Calculated properties

- CHCHCHCHCC* + O* -> CCHCHCHCC* + OH* on Rh (100): optB88-vdW//rev-vdW-DF2 (remark: not checked against measurements) reaction energy with each species adsorbed separately -0.13 eV